Calculated properties

At the PBEsol level, the (101) face of tetragonal WPt3Cu2 [P4/mmm, no. 123] (d_slab = 10.7 Å) shows a γ_surf of 2.40 J/m2. According to r2SCAN+rVV10, the (11-20) face of hexagonal RbAlPH [P6_3mc, no. 186] (d_slab = 9.9 Å) (remark: doubtful: it includes the strain energy of another functional's geometry) has a γ_surf of 0.62 J/m2. According to HSE06, the (110) face of monoclinic ordered FrBr0.4I0.6 [C2/m, no. 12] (d_slab = 15.2 Å) has a γ_surf of 0.17 J/m2. According to r2SCAN, the (001) face of monoclinic Hf2TiN2 [C2/m, no. 12] (d_slab = 16.9 Å) has a γ_surf of 2.46 J/m2. According to BEEF-vdW, the (010) face of monoclinic CuCdAlS3 [Cm, no. 8] (d_slab = 3.8 Å) (remark: doubtful: it includes the strain energy of another functional's geometry) has a γ_surf of 0.39 J/m2. According to AM05, the (11-20) face of rhombohedral Sc4Pt2AgZn [R-3m, no. 166] (d_slab = 4.7 Å) (remark: doubtful: it includes the strain energy of another functional's geometry) has a γ_surf of 1.38 J/m2. According to r2SCAN, the (100) face of orthorhombic Zn3SSeTe [Imm2, no. 44] (d_slab = 10.1 Å) has a γ_surf of 0.37 J/m2. According to WC, the (100) face of monoclinic Ca2AlF8 [C2/m, no. 12] (d_slab = 13.1 Å) (remark: doubtful: it includes the strain energy of another functional's geometry) has a γ_surf of 0.56 J/m2. At the optB88-vdW level, the (10-10) face of hexagonal Sc3Rh2PdGa3 [P-62m, no. 189] (d_slab = 12.4 Å) (remark: doubtful: it includes the strain energy of another functional's geometry) shows a γ_surf of 1.75 J/m2. According to MS0, the (10-10) surface of Pt2In3 [P-3m1] (11.8 Å film) (remark: doubtful: it includes the strain energy of another functional's geometry) has a γ_surf of 1.35 J/m2. At the PBEsol level, the (100) surface of Cs2IrClBr5 [I4mm] (11.0 Å film) shows a γ_surf of 0.11 J/m2. According to MACE-MPA-0 (machine-learned potential), the (010) surface of TaRh2 [Cmcm] (11.9 Å film) has a γ_surf of 2.48 J/m2.